{"compound": "cubic Gd₃Sb₅O₁₂", "space_group": "I4̄3m", "method": "r2SCAN with the gap of HSE06, with independent particles", "extinction coefficient k of the film at 193 nm": 0.95, "Re(ñ) of the film at 193 nm": 2.32}
{"compound": "rhombohedral ZnSnBiAs", "space_group": "R3m", "method": "r2SCAN+rVV10, with independent particles", "extinction coefficient k of the film at 193 nm": 2.10, "Re(ñ) of the film at 193 nm": 0.94}
{"compound": "monoclinic CuMn₂O₅", "space_group": "C2/c", "method": "r2SCAN+U with the gap of HSE06, with independent particles", "extinction coefficient k of the film at 193 nm": 1.78, "Re(ñ) of the film at 193 nm": 1.65}
{"compound": "monoclinic MgBi₂", "space_group": "C2/m", "method": "r2SCAN+rVV10, with independent particles", "extinction coefficient k of the film at 193 nm": 2.09, "Re(ñ) of the film at 193 nm": 0.66, "thickness giving an optical density (OD) of 3 at a wavelength of 193 nm [nm]": 55}
{"compound": "tetragonal GdSnTe", "space_group": "P4/nmm", "method": "r2SCAN, with independent particles", "extinction coefficient k of the film at 193 nm": 2.18, "Re(ñ) of the film at 193 nm": 1.41}
{"compound": "Li2Ni3F8", "space_group": "C2/m", "method": "r2SCAN+U with the gap of HSE06, with independent particles", "extinction coefficient k of the film at 193 nm": 0.02, "Re(ñ) of the film at 193 nm": 1.64}
{"compound": "Ca3Bi2", "space_group": "P-3m1", "method": "r2SCAN with the gap of HSE06, with independent particles", "extinction coefficient k of the film at 193 nm": 1.66, "Re(ñ) of the film at 193 nm": 0.83}
{"compound": "cubic Ta₄Co₂N", "space_group": "Fd3̄m", "method": "r2SCAN, with independent particles", "extinction coefficient k of the film at 193 nm": 2.34, "Re(ñ) of the film at 193 nm": 1.75, "thickness giving an optical density (OD) of 3 at a wavelength of 193 nm [nm]": 46}
{"compound": "monoclinic Sr₃MgPd", "space_group": "Cm", "method": "r2SCAN, with independent particles", "extinction coefficient k of the film at 193 nm": 0.98, "Re(ñ) of the film at 193 nm": 0.77, "thickness giving an optical density (OD) of 3 at a wavelength of 193 nm [nm]": 115}
{"compound": "cubic CuInAl₄S₈", "space_group": "F4̄3m", "method": "r2SCAN with the gap of HSE06, with independent particles", "extinction coefficient k of the film at 193 nm": 1.24, "Re(ñ) of the film at 193 nm": 3.16}
{"compound": "hexagonal ScSb", "space_group": "P6₃/mmc", "method": "r2SCAN+rVV10, with independent particles", "extinction coefficient k of the film at 193 nm": 2.07, "Re(ñ) of the film at 193 nm": 1.38}
{"compound": "monoclinic Mn₃Pt₇", "space_group": "C2/m", "method": "r2SCAN, with independent particles", "extinction coefficient k of the film at 193 nm": 1.69, "Re(ñ) of the film at 193 nm": 1.38}